Relaxed structures from a DFT study of the reaction H2O(g) → OH* + H* (dissociative adsorption; OH goes to the Ge atom and H to the Sn atom) at the two atoms of one dimer (bare Ge and bare Sn) on clean Ge(001)-2×1

They can include metastable forms and reference structures, such as a clean host or a free molecule. Learned potentials proposed many of the starting structures, and made any amorphous part.

A slab (Ge111H34OSn), relaxed in r2SCAN+rVV10 with the first 64 atoms held:
147
Lattice="16.001 0 0 0 16.001 0 0 0 25" pbc="T T F"
H 2 0.829 6
H 6 0.829 6
H 10.001 0.829 6
H 14.001 0.829 6
H 2 3.171 6
H 6 3.171 6
H 10.001 3.171 6
H 14.001 3.171 6
H 2 4.829 6
H 6 4.829 6
H 10.001 4.829 6
H 14.001 4.829 6
H 2 7.171 6
H 6 7.171 6
H 10.001 7.171 6
H 14.001 7.171 6
H 2 8.83 6
H 6 8.83 6
H 10.001 8.83 6
H 14.001 8.83 6
H 2 11.172 6
H 6 11.172 6
H 10.001 11.172 6
H 14.001 11.172 6
H 2 12.83 6
H 6 12.83 6
H 10.001 12.83 6
H 14.001 12.83 6
H 2 15.172 6
H 6 15.172 6
H 10.001 15.172 6
H 14.001 15.172 6
Ge 2 2 7
Ge 6 2 7
Ge 10.001 2 7
Ge 14.001 2 7
Ge 2 6 7
Ge 6 6 7
Ge 10.001 6 7
Ge 14.001 6 7
Ge 2 10.001 7
Ge 6 10.001 7
Ge 10.001 10.001 7
Ge 14.001 10.001 7
Ge 2 14.001 7
Ge 6 14.001 7
Ge 10.001 14.001 7
Ge 14.001 14.001 7
Ge 0 2 8.414
Ge 4 2 8.414
Ge 8.001 2 8.414
Ge 12.001 2 8.414
Ge 0 6 8.414
Ge 4 6 8.414
Ge 8.001 6 8.414
Ge 12.001 6 8.414
Ge 0 10.001 8.414
Ge 4 10.001 8.414
Ge 8.001 10.001 8.414
Ge 12.001 10.001 8.414
Ge 0 14.001 8.414
Ge 4 14.001 8.414
Ge 8.001 14.001 8.414
Ge 12.001 14.001 8.414
Ge 4.066 0 9.824
Ge 7.991 0 9.825
Ge 12.064 -0.001 9.824
Ge 15.988 0 9.825
Ge 4.012 3.999 9.823
Ge 7.947 4.001 9.828
Ge 12.008 4.001 9.83
Ge 15.936 3.999 9.823
Ge 4.061 7.999 9.82
Ge 7.988 8 9.821
Ge 12.061 7.998 9.824
Ge 15.979 8.001 9.826
Ge 4.013 12.003 9.82
Ge 7.949 12.001 9.826
Ge 12.019 12.003 9.822
Ge 15.94 12.003 9.822
Ge 2.034 0.001 11.143
Ge 10.034 -0.001 11.149
Ge 1.966 3.997 11.143
Ge 2.028 8.001 11.137
Ge 10.029 7.995 11.142
Ge 1.97 12.002 11.142
Ge 9.972 4.017 11.17
Ge 9.983 11.995 11.152
Ge 6.033 -0.001 11.33
Ge 14.032 0 11.33
Ge 5.971 3.994 11.322
Ge 13.971 4 11.329
Ge 6.027 7.997 11.32
Ge 14.024 8 11.337
Ge 5.971 12.009 11.315
Ge 13.976 12.004 11.327
Ge 1.998 1.999 12.536
Ge 10.003 1.998 12.541
Ge 1.994 6.002 12.524
Ge 2.002 9.999 12.527
Ge 10.014 9.991 12.522
Ge 1.999 14.001 12.531
Ge 9.999 13.999 12.543
Ge 9.983 6.02 12.561
Ge 6.001 1.998 12.789
Ge 13.996 1.998 12.79
Ge 5.998 5.992 12.777
Ge 13.989 5.995 12.796
Ge 5.998 10.009 12.76
Ge 13.996 10.009 12.789
Ge 6 14 12.791
Ge 13.997 14.002 12.793
Ge 8.102 10.12 14.047
Ge 3.915 1.869 14.128
Ge 11.916 1.851 14.14
Ge 0.082 2.124 14.129
Ge 8.085 2.123 14.132
Ge 0.089 5.868 14.127
Ge 8.074 5.875 14.121
Ge 3.911 6.12 14.108
Ge 11.908 6.096 14.145
Ge 3.922 9.882 14.111
Ge 11.915 9.908 14.131
Ge 0.093 10.129 14.123
Ge 0.087 13.87 14.125
Ge 8.083 13.87 14.139
Ge 3.913 14.132 14.126
Ge 11.914 14.153 14.143
Ge 3.01 3.996 14.912
Ge 10.997 3.969 14.888
Ge 0.99 7.997 14.926
Ge 3.013 12.005 14.91
Ge 11.004 12.029 14.887
Ge 0.986 15.998 14.916
Ge 8.989 15.999 14.934
Ge 8.795 8.012 15.096
Ge 3.376 -0.001 15.741
Ge 0.623 3.997 15.74
Ge 8.621 3.999 15.732
Ge 3.397 8 15.714
Ge 0.627 11.998 15.734
Ge 8.619 11.963 15.7
Ge 11.383 0.003 15.76
Sn 11.403 8.011 16.027
H 6.63 8.021 16.704
O 7.555 8.224 16.915
H 7.57 9.169 17.133

A slab (Ge111H34OSn), relaxed in r2SCAN+rVV10 with the first 64 atoms held:
147
Lattice="16.001 0 0 0 16.001 0 0 0 25" pbc="T T F"
H 2 0.829 6
H 6 0.829 6
H 10.001 0.829 6
H 14.001 0.829 6
H 2 3.171 6
H 6 3.171 6
H 10.001 3.171 6
H 14.001 3.171 6
H 2 4.829 6
H 6 4.829 6
H 10.001 4.829 6
H 14.001 4.829 6
H 2 7.171 6
H 6 7.171 6
H 10.001 7.171 6
H 14.001 7.171 6
H 2 8.83 6
H 6 8.83 6
H 10.001 8.83 6
H 14.001 8.83 6
H 2 11.172 6
H 6 11.172 6
H 10.001 11.172 6
H 14.001 11.172 6
H 2 12.83 6
H 6 12.83 6
H 10.001 12.83 6
H 14.001 12.83 6
H 2 15.172 6
H 6 15.172 6
H 10.001 15.172 6
H 14.001 15.172 6
Ge 2 2 7
Ge 6 2 7
Ge 10.001 2 7
Ge 14.001 2 7
Ge 2 6 7
Ge 6 6 7
Ge 10.001 6 7
Ge 14.001 6 7
Ge 2 10.001 7
Ge 6 10.001 7
Ge 10.001 10.001 7
Ge 14.001 10.001 7
Ge 2 14.001 7
Ge 6 14.001 7
Ge 10.001 14.001 7
Ge 14.001 14.001 7
Ge 0 2 8.414
Ge 4 2 8.414
Ge 8.001 2 8.414
Ge 12.001 2 8.414
Ge 0 6 8.414
Ge 4 6 8.414
Ge 8.001 6 8.414
Ge 12.001 6 8.414
Ge 0 10.001 8.414
Ge 4 10.001 8.414
Ge 8.001 10.001 8.414
Ge 12.001 10.001 8.414
Ge 0 14.001 8.414
Ge 4 14.001 8.414
Ge 8.001 14.001 8.414
Ge 12.001 14.001 8.414
Ge 4.065 0 9.824
Ge 12.062 -0.001 9.821
Ge 15.991 -0.001 9.82
Ge 4.016 3.999 9.822
Ge 7.944 4.004 9.827
Ge 12.009 4.002 9.826
Ge 15.942 4 9.818
Ge 4.065 8 9.825
Ge 7.987 8 9.826
Ge 12.059 8 9.827
Ge 15.984 8.001 9.826
Ge 4.014 12.002 9.823
Ge 7.945 12.001 9.83
Ge 12.009 11.999 9.829
Ge 15.94 12.004 9.821
Ge 7.979 15.996 9.818
Ge 2.033 -0.001 11.144
Ge 1.971 3.999 11.139
Ge 2.032 8.002 11.142
Ge 1.969 12.001 11.143
Ge 10.021 15.988 11.129
Ge 9.969 4.015 11.162
Ge 10.026 7.99 11.153
Ge 9.971 11.984 11.17
Ge 6.031 0.003 11.333
Ge 14.035 -0.001 11.318
Ge 5.972 3.998 11.325
Ge 13.977 4 11.314
Ge 6.031 7.996 11.333
Ge 14.026 8.005 11.332
Ge 5.972 12.004 11.327
Ge 13.974 12.01 11.322
Ge 2.002 2.002 12.531
Ge 9.992 1.982 12.499
Ge 2.006 5.999 12.527
Ge 2.002 10.001 12.534
Ge 2.005 14.001 12.533
Ge 10.009 14.001 12.543
Ge 10.021 6.018 12.568
Ge 10.005 9.973 12.56
Ge 6.009 2.004 12.794
Ge 14.002 1.999 12.767
Ge 6.008 5.99 12.793
Ge 14.002 5.992 12.778
Ge 5.998 10.005 12.782
Ge 14.005 10.018 12.78
Ge 6.005 14.002 12.793
Ge 14.006 14.009 12.789
Ge 11.888 1.87 14.046
Ge 3.912 1.875 14.128
Ge 0.081 2.123 14.115
Ge 8.105 2.143 14.124
Ge 0.087 5.876 14.11
Ge 8.089 5.859 14.143
Ge 3.913 6.13 14.127
Ge 11.935 6.099 14.134
Ge 3.916 9.876 14.126
Ge 11.936 9.937 14.131
Ge 0.085 10.136 14.124
Ge 8.073 10.122 14.133
Ge 0.091 13.872 14.127
Ge 8.095 13.879 14.136
Ge 3.916 14.132 14.129
Ge 11.932 14.174 14.144
Ge 0.989 0 14.912
Ge 8.994 0.012 14.912
Ge 3.01 4.003 14.928
Ge 0.983 8.005 14.906
Ge 3.014 12.004 14.915
Ge 11.017 12.053 14.896
Ge 11.095 3.973 15.014
Ge 8.903 7.996 14.977
Ge 3.377 0.003 15.74
Ge 11.386 0.054 15.716
Ge 0.606 4.002 15.721
Ge 3.372 8.004 15.736
Ge 0.624 12.002 15.74
Ge 8.633 12.002 15.733
Ge 8.644 3.991 15.769
Sn 11.448 8.019 15.998
H 13.086 3.982 16.825
O 12.148 3.786 16.963
H 12.111 2.844 17.193

A slab (Ge111H34OSn), relaxed in r2SCAN+rVV10 with the first 64 atoms held:
147
Lattice="16.001 0 0 0 16.001 0 0 0 25" pbc="T T F"
H 2 0.829 6
H 6 0.829 6
H 10.001 0.829 6
H 14.001 0.829 6
H 2 3.171 6
H 6 3.171 6
H 10.001 3.171 6
H 14.001 3.171 6
H 2 4.829 6
H 6 4.829 6
H 10.001 4.829 6
H 14.001 4.829 6
H 2 7.171 6
H 6 7.171 6
H 10.001 7.171 6
H 14.001 7.171 6
H 2 8.83 6
H 6 8.83 6
H 10.001 8.83 6
H 14.001 8.83 6
H 2 11.172 6
H 6 11.172 6
H 10.001 11.172 6
H 14.001 11.172 6
H 2 12.83 6
H 6 12.83 6
H 10.001 12.83 6
H 14.001 12.83 6
H 2 15.172 6
H 6 15.172 6
H 10.001 15.172 6
H 14.001 15.172 6
Ge 2 2 7
Ge 6 2 7
Ge 10.001 2 7
Ge 14.001 2 7
Ge 2 6 7
Ge 6 6 7
Ge 10.001 6 7
Ge 14.001 6 7
Ge 2 10.001 7
Ge 6 10.001 7
Ge 10.001 10.001 7
Ge 14.001 10.001 7
Ge 2 14.001 7
Ge 6 14.001 7
Ge 10.001 14.001 7
Ge 14.001 14.001 7
Ge 0 2 8.414
Ge 4 2 8.414
Ge 8.001 2 8.414
Ge 12.001 2 8.414
Ge 0 6 8.414
Ge 4 6 8.414
Ge 8.001 6 8.414
Ge 12.001 6 8.414
Ge 0 10.001 8.414
Ge 4 10.001 8.414
Ge 8.001 10.001 8.414
Ge 12.001 10.001 8.414
Ge 0 14.001 8.414
Ge 4 14.001 8.414
Ge 8.001 14.001 8.414
Ge 12.001 14.001 8.414
Ge 4.065 -0.001 9.825
Ge 7.989 0 9.826
Ge 12.063 -0.001 9.825
Ge 15.989 0 9.824
Ge 4.013 3.999 9.824
Ge 7.944 4.001 9.83
Ge 12.006 4 9.828
Ge 15.938 3.998 9.821
Ge 4.061 7.999 9.823
Ge 7.986 8 9.823
Ge 12.06 7.998 9.824
Ge 15.983 8.001 9.826
Ge 4.013 12.002 9.821
Ge 7.945 12.001 9.826
Ge 12.018 12.005 9.819
Ge 15.942 12.004 9.82
Ge 2.033 0.002 11.144
Ge 1.967 4 11.143
Ge 2.029 8 11.143
Ge 10.028 7.992 11.143
Ge 1.969 12.001 11.144
Ge 9.982 11.996 11.146
Ge 10.033 0 11.152
Ge 9.97 4.019 11.169
Ge 6.033 -0.001 11.333
Ge 14.032 0 11.329
Ge 5.971 3.998 11.328
Ge 13.971 3.997 11.321
Ge 6.027 7.994 11.326
Ge 14.024 8 11.332
Ge 5.969 12.004 11.32
Ge 13.976 12.007 11.319
Ge 1.999 2.001 12.536
Ge 10.001 2.001 12.542
Ge 1.995 6 12.532
Ge 1.999 10 12.534
Ge 10.01 9.994 12.515
Ge 1.998 14.001 12.531
Ge 9.996 13.995 12.543
Ge 9.979 6.019 12.566
Ge 5.998 2 12.793
Ge 13.999 1.999 12.787
Ge 5.995 5.994 12.792
Ge 13.993 5.989 12.782
Ge 5.993 10.004 12.769
Ge 14 10.014 12.776
Ge 5.995 13.997 12.792
Ge 13.999 14.003 12.79
Ge 8.104 10.12 14.049
Ge 11.919 1.849 14.138
Ge 3.911 1.872 14.132
Ge 0.083 2.129 14.128
Ge 8.085 2.121 14.135
Ge 0.078 5.868 14.121
Ge 8.073 5.874 14.139
Ge 3.907 6.128 14.123
Ge 11.918 6.08 14.128
Ge 3.916 9.872 14.124
Ge 11.92 9.92 14.112
Ge 0.081 10.131 14.122
Ge 0.086 13.872 14.127
Ge 8.078 13.865 14.141
Ge 3.908 14.13 14.128
Ge 11.916 14.155 14.139
Ge 0.984 0.001 14.915
Ge 3.007 4.001 14.917
Ge 11.002 3.964 14.891
Ge 0.974 7.999 14.909
Ge 3.011 11.999 14.912
Ge 11.009 12.033 14.889
Ge 8.987 15.995 14.934
Ge 8.828 8.015 15.082
Ge 3.374 0 15.741
Ge 0.615 4.002 15.738
Ge 8.625 3.994 15.738
Ge 3.369 8 15.733
Ge 0.621 11.998 15.737
Ge 8.623 11.964 15.703
Ge 11.382 0.001 15.756
Sn 11.437 8.009 15.98
O 7.796 8.362 17.015
H 7.706 9.328 17.062
H 8.398 8.119 17.731
